InGa<sub>2</sub>AlP<sub>4</sub> in P1, In<sub>Al</sub><sup>×</sup> center, 48-atom supercell, referenced to the pure elements; PET-MAD-S 1.6 (machine-learned potential); formation energy: 0.81 eV
FrY<sub>2</sub>F<sub>7</sub> in Cmmm, V<sub>F</sub><sup>×</sup> center (site 2 of 3), 30-atom supercell, referenced to the pure elements; hybrid DFT (HSE06) (remark: doubtful: it includes the strain energy of another functional's geometry); formation energy: 6.81 eV
CuHgF5 in P-1, neutral Hg-on-Cu antisite, 28-atom cell, from the pure elements; BLYP; formation energy: 0.91 eV
HfMn<sub>8</sub>Al<sub>3</sub> in P3m1, V<sub>Al</sub><sup>×</sup> center (next to 4 Al and 12 Mn), 36-atom supercell, referenced to the pure elements; DFT (r2SCAN) (remark: doubtful); formation energy: 2.38 eV
cubic CdO<sub>2</sub> in Pa-3, V<sub>Cd</sub><sup>×</sup> center, 24-atom supercell, Cd-rich conditions; DFT (r2SCAN); formation energy: 3.94 eV
YPtAuIn in F-43m, neutral Pt-on-Y antisite, 32-atom cell, from the pure elements; SCAN+rVV10 (remark: doubtful: it includes the strain energy of another functional's geometry); formation energy: 3.29 eV
Ti<sub>3</sub>ZnN in Pm-3m, B<sub>i</sub><sup>×</sup> center, 35-atom supercell, referenced to the pure elements; DFT (PBEsol); formation energy: 0.40 eV
NbCr in Pm-3m, neutral Cr vacancy, 32-atom cell, Cr-rich; hybrid DFT (HSE06) (remark: doubtful: it includes the strain energy of another functional's geometry); formation energy: 1.20 eV
SrLa<sub>2</sub>Ag in P4mm, La<sub>Sr</sub><sup>×</sup> center, 32-atom supercell, referenced to the pure elements; DFT (r2SCAN); formation energy: 0.02 eV
TiZr<sub>2</sub>TaSe<sub>8</sub> in C2/m, V<sub>Se</sub><sup>×</sup> center (site 3 of 4), 24-atom supercell, referenced to the pure elements; PET-OMat-S (machine-learned potential) (remark: doubtful: it includes the strain energy of another functional's geometry); formation energy: 2.51 eV
Y2Pd6B in Fm-3m, neutral Pd-on-Y antisite, 36-atom cell, from the pure elements; hybrid DFT (HSE06) (remark: doubtful: it includes the strain energy of another functional's geometry); formation energy: 2.12 eV
Sc<sub>8</sub>As<sub>3</sub>Te<sub>4</sub>S in R-3m, Te<sub>As</sub><sup>×</sup> center, 32-atom supercell, referenced to the pure elements; PET-MAD-S 1.6 (machine-learned potential); formation energy: 0.85 eV
KTl<sub>2</sub>TaSe<sub>4</sub> in I-42m, Tl<sub>Ta</sub><sup>×</sup> center, 32-atom supercell, referenced to the pure elements; DFT (r2SCAN); formation energy: 4.42 eV
Y<sub>2</sub>CN<sub>2</sub>O<sub>2</sub> in P6<sub>3</sub>/mmc, O<sub>i</sub><sup>×</sup> center, 42-atom supercell, referenced to the pure elements; DFT (PBEsol); formation energy: 0.58 eV
In<sub>2</sub>GaPSb<sub>2</sub> in P3m1, P<sub>In</sub><sup>×</sup> center (next to 3 P and 1 Sb), 24-atom supercell, referenced to the pure elements; hybrid DFT (HSE06) (remark: doubtful: it includes the strain energy of another functional's geometry); formation energy: 2.69 eV
NaTlO<sub>2</sub> in P6<sub>3</sub>/mmc, V<sub>O</sub><sup>×</sup> center, 32-atom supercell, referenced to the pure elements; DFT (PBEsol); formation energy: 2.40 eV
RuCoCu<sub>2</sub>Al<sub>6</sub> in P3m1, H<sub>i</sub><sup>×</sup> center, 30-atom supercell, referenced to the pure elements; hybrid DFT (HSE06) (remark: doubtful: it includes the strain energy of another functional's geometry); formation energy: -0.09 eV
NaCaIrH<sub>6</sub> in F-43m, V<sub>Na</sub><sup>×</sup> center, 72-atom supercell, referenced to the pure elements; r2SCAN+D3(BJ)-ATM; formation energy: 4.63 eV
Cd5ZnS3Te3 in Cm, neutral Te-on-Cd antisite (site 4 of 5), 36-atom cell, from the pure elements; hybrid DFT (HSE06) (remark: doubtful: it includes the strain energy of another functional's geometry); formation energy: 2.69 eV
Pt<sub>2</sub>AuCu<sub>5</sub> in I4/mmm, Pt<sub>Cu</sub><sup>×</sup> center (next to 2 Au, 6 Cu and 4 Pt), 32-atom supercell, referenced to the pure elements; PET-OMat-S (machine-learned potential); formation energy: 0.27 eV
CdTiTeO6 in P312, neutral O vacancy, 27-atom cell, from the pure elements; SevenNet-l3i5 (machine-learned potential); formation energy: 2.03 eV
MgAuCu2 in P4/mmm, tetragonal, neutral antisite Mg on the Au sublattice (MgAu), 32-atom simulation cell, with respect to the elemental phases; r2SCAN+SOC (remark: doubtful: it includes the strain energy of another functional's geometry); formation energy: 0.92 eV
Ag<sub>7</sub>Cu in P4/mmm, V<sub>Ag</sub><sup>×</sup> center (site 2 of 4), 32-atom supercell, Cu-rich conditions; DFT (PBEsol); formation energy: 1.01 eV
CaCuAl in I4/mmm, V<sub>Ca</sub><sup>×</sup> center, 30-atom supercell, referenced to the pure elements; MS-PBEl (remark: doubtful: it includes the strain energy of another functional's geometry); formation energy: 2.48 eV